DFT results

r²SCAN predicts that orthorhombic Cd3Hg2STe4 [No. 44] has a volume of 33.1 Å³ per atom.